## Ti3MoNi2 (space group P4/mmm)
optB88-vdW results
density of states N(E) averaged over approximately EF ± 0.4 eV: 1.119 states/eV per atom

## AgTlGeBr6 (space group P312)
BLYP results
V/N: 37.3 Å³ per atom